Calculated properties

an O vacancy near the interface of amorphous SiO2 on amorphous InGaZnO4, 0.7 Å into the amorphous InGaZnO4 from interface 2, total charge +2, reaction: H in the O vacancy + H on a nearby anion → the vacancy + H2 | r2SCAN (remark: one path at one site in one model; may include a change elsewhere in the stack; only H's modes are counted, with one too many at the saddle; not checked against measurements) | zero-point correction to the forward barrier (with hydrogen) -0.138 eV | zero-point correction to the forward barrier (with deuterium) -0.098 eV | zero-point correction to the reverse barrier (with hydrogen) -0.038 eV | zero-point correction to the reverse barrier (with deuterium) -0.027 eV | zero-point correction to the reaction energy (with hydrogen) -0.100 eV | zero-point correction to the reaction energy (with deuterium) -0.071 eV
an N dangling bond (backed by two Si) near the interface of nitrided SiO2 on Si(001), 1.9 Å into the amorphous SiO2 from interface 2, total charge 0, reaction: N• + H2 → N-H + H | r2SCAN (remark: one path at one site in one model; the released atom ends up bonded, not free; only H's modes are counted; not checked against measurements) | zero-point correction to the forward barrier (with hydrogen) -0.035 eV | zero-point correction to the forward barrier (with deuterium) -0.025 eV | zero-point correction to the reverse barrier (with hydrogen) -0.117 eV | zero-point correction to the reverse barrier (with deuterium) -0.083 eV | zero-point correction to the reaction energy (with hydrogen) 0.082 eV | zero-point correction to the reaction energy (with deuterium) 0.058 eV